DFT results

At the transition-state theory on ωB97M-V//r²SCAN+rVV10 level, tetrakis(ethylmethylamido)hafnium adsorbed on a full inhibitor layer of acetic acid (bound by AcOH + OH* → C2H3O2* + H2O; 3.4 per nm²), less one molecule per cell, on a-SiO2 with a surface OH coverage of 4.1 per nm² (at a gas pressure of 10 Pa, in a 1.45 nm² simulation cell) (remark: not checked against measurements; one patch of a glass that a learned potential made; the slab has a lower form; with estimated vibrations) shows a log10 of the equilibrium fractional coverage of the molecular (non-dissociated) precursor state at 250 °C, ignoring its reactions of -12.1.
At the transition-state theory on ωB97M-V//r²SCAN+rVV10 level, Mo(CO)6 adsorbed on a full inhibitor layer of acetylacetone (enol) (bound by Hacac + NH2* → C5H7O2* + NH3; 3.4 per nm²) on a-Si3N4 slab terminated by NH2 (4.3 nm⁻²) and NH (4.3 nm⁻²) (at a gas pressure of 10 Pa, in a 1.16 nm² simulation cell) (remark: not checked against measurements; one patch of a glass that a learned potential made; the slab has a lower form; with estimated vibrations) shows a log10 of the equilibrium fractional coverage of the molecular (non-dissociated) precursor state at 250 °C, ignoring its reactions of -8.2.
According to transition-state theory on rev-vdW-DF2//r²SCAN+rVV10, (cyclopentadienyl)tris(dimethylamido)hafnium adsorbed on a full inhibitor layer of C6H6 (bound by C6H6 → C6H5* + ½ H2; 2.7 per nm²) on pristine W(110) (at a gas pressure of 10 Pa, in a 1.48 nm² simulation cell) (remark: not checked against measurements; with estimated vibrations) has a log10 of the equilibrium fractional coverage of the molecular (non-dissociated) precursor state at 250 °C, ignoring its reactions of -8.5.
At the transition-state theory on rev-vdW-DF2//r²SCAN+rVV10 level, tricarbonyl(1,3-cyclohexadiene)ruthenium adsorbed on a full inhibitor layer of ethanol (bound by EtOH → C2H5O* + ½ H2; 5.7 per nm²), less one molecule per cell, on bare Ru(0001) (1.57 nm² cell, gas at 10 Pa) (remark: not checked against measurements; it binds more strongly between the inhibitors; with estimated vibrations) shows a log10 of the equilibrium fractional coverage of the molecular (non-dissociated) precursor state at 250 °C, ignoring its reactions of -9.2.